Crystal, Symmetry, Functional, Remark, Energy of mixing from YN and YAs in the Fm-3m structure [meV/atom]
Y₄AsN₃, Pm3̄m, vdW-DF2, doubtful: the cell and its end members may not have kept one structure, 400.1